{"formula": "ordered In0.25Al0.75P", "sg": "No. 156", "xc": "AM05", "calculated lowest direct band-gap energy E_dir [eV]": 1.684}
{"formula": "CdZn2BeS4", "sg": "No. 111", "xc": "GW (G₀W₀@PBE)", "calculated lowest direct band-gap energy E_dir [eV]": 3.319}
{"formula": "ordered In0.5Ga0.5S", "sg": "No. 160", "case": "in the unit cell of InGaSe2", "xc": "RS-DDH+SOC", "calculated lowest direct band-gap energy E_dir [eV]": 1.700}
{"formula": "CaSF", "sg": "No. 12", "xc": "HSEsol+SOC", "calculated lowest direct band-gap energy E_dir [eV]": 3.063, "Voigt–Reuss–Hill shear modulus [GPa]": 23.62, "isotropic Young's modulus in the Voigt–Reuss–Hill (VRH) scheme [GPa]": 63.52, "Hill-averaged Poisson ratio": 0.345}
{"formula": "Mg2SrAs2", "sg": "No. 139", "xc": "HSE06", "calculated lowest direct band-gap energy E_dir [eV]": 1.748}
{"formula": "In2Sc3YN6", "sg": "No. 156", "xc": "r²SCAN", "calculated lowest direct band-gap energy E_dir [eV]": 1.378}
{"formula": "Cd2OSe", "sg": "No. 122", "xc": "PBE0", "calculated lowest direct band-gap energy E_dir [eV]": 1.476}
{"formula": "4H-zinc sulfide", "sg": "No. 186", "case": "+1% axial strain in the [11-20] direction", "experiment": "unstrained ZnS (4H, P63mc): band gap 3.85 eV", "xc": "HSE06", "calculated lowest direct band-gap energy E_dir [eV]": 3.395}